{"formula": "CuAu", "sg": "No. 164", "case": "cobalt substitutional on copper, 1 of 18 replaced", "xc": "r2SCAN+rVV10", "energy of substitution [eV]": 0.54}
{"formula": "ordered In0.8Al0.2N", "sg": "No. 8", "case": "neutral indium vacancy (site 2 of 4), 30-atom supercell, referenced to the pure elements", "xc": "MACE-MPA-0 (machine-learned potential)", "formation energy E_f [eV]": 4.97}
{"formula": "Au3Y2Ca", "sg": "No. 123", "case": "nickel substitutional on gold (14-fold site), 1 of 12 replaced", "xc": "PET-OMat-S (machine-learned potential)", "energy of substitution [eV]": 1.15}
{"formula": "SrCu2In5", "sg": "C2/m", "case": "(010) surface, 7.8 Å film", "xc": "DFT (r2SCAN)", "specific surface energy [J m⁻²]": 0.81}
{"formula": "ordered Si0.5Ge0.5", "sg": "No. 187", "case": "arsenic substitutional on germanium (site 1 of 3), 1 of 24 replaced", "xc": "LAK", "remark": "doubtful: the moment doesn't fit the electron count, so bands are partly filled on this k-mesh", "cell spin magnetic moment [μ_B]": 0.556, "highest spin moment of any atom [μ_B]": 0.025}
{"formula": "PtHfS3Se", "sg": "No. 6", "xc": "MS-PBEl", "effective mass of electrons [mₑ]": 0.47}
{"formula": "CoGe", "sg": "No. 62", "xc": "PET-OMat-S (machine-learned potential)", "atomic volume [Å³/atom]": 13.3}
{"formula": "GaNiO3", "case": "slab model of the (001) surface, thickness ≈ 9 Å, indexed as {0001} in the underlying hexagonal cell, Sc substituted for the outermost Ga", "xc": "hybrid DFT (HSE06)", "net magnetization [Bohr magnetons per atom]": 0.20}
{"formula": "In2Rh3Mg", "sg": "No. 164", "case": "(10-10) facet, 15.5 Å thick film", "xc": "r2SCAN+D3(BJ)-ATM", "specific surface energy [J m⁻²]": 2.15}
{"formula": "VNbO5", "sg": "No. 11", "case": "(010) facet, 5.5 Å thick film", "xc": "HISS", "computed band gap Eg [eV]": 4.58}
{"formula": "Ru3Ti2Sb2", "sg": "No. 160", "case": "(11-20) facet, 6.5 Å thick film", "xc": "SevenNet-0 (machine-learned potential)", "specific surface energy [J m⁻²]": 1.08}
{"formula": "CuSr2Si", "sg": "No. 160", "xc": "DFT-PBEsol", "atomic volume [Å³/atom]": 30.3}
{"formula": "CaP2O4H4", "sg": "No. 15", "case": "neutral oxygen vacancy (2-fold site), 44-atom supercell", "xc": "r2SCAN+D3(BJ)", "mean outward displacement of first-shell atoms from the defect site [Å]": -0.441, "maximum displacement of a host atom from its unrelaxed position [Å]": 0.482}
{"formula": "ordered Mg1.5Zn1.5Ga", "sg": "No. 63", "xc": "PET-OMAD-S (machine-learned potential)", "modulus of rigidity (Hill average) [GPa]": 16.84, "Hill-averaged Young's modulus [GPa]": 45.93, "Voigt-Reuss-Hill Poisson ratio ν_VRH": 0.363, "polycrystalline longitudinal sound velocity [km/s]": 4.054, "polycrystalline transverse sound velocity [km/s]": 1.879, "ΘD (elastic) [K]": 241.4}
{"formula": "Cu2Co5", "sg": "No. 12", "xc": "vdW-DF-C09", "net magnetization [Bohr magnetons per atom]": 1.10}
{"formula": "In3FeIr4O14", "sg": "R-3m", "xc": "PET-OMat-S (machine-learned potential)", "atomic volume [Å³/atom]": 11.7}